{"compound": "monoclinic PtVS2Te2", "space_group": "P2/m", "method": "rev-vdW-DF2", "mean distance from the V site to its 4 nearest neighbours [Å]": 2.374}